DFT results

Crystal	System	Functional	Remark	Huang–Rhys factor for lattice relaxation after the charge-state change 0 → -1, evaluated in charge state -1
alpha-quartz silicon dioxide	point defect Ge_Si, spin-polarized, total moment 0 μB at charge state 0 and 1 μB at charge state -1	r2SCAN	the same atoms are lower as another defect; one vibration describes it poorly; from an extrapolated curve; such values missed their lab check	76